First-principles data

1. Au4SrBaO4 (I-4m2, #119): SCAN+rVV10 enthalpy of formation -1.32 eV atom⁻¹